HSE06 gives Cd3As2O8 (P2_1/c, No. 14) a calculated minimum vertical gap between the valence and conduction bands of 3.68 eV.